r²SCAN predicts that CPbTm3 [Pm-3m] has a Tm 5d orbital occupancy per atom of 2.0, a Pb 6s orbital occupancy per atom of 1.4, a lead 6s band centre (filled states only, Fermi level at zero) of -9.48 eV, a Pb 6p orbital occupancy per atom of 3.1, a lead 6p band centre (filled states only, Fermi level at zero) of -2.81 eV and a C 2p orbital occupancy per atom of 3.4.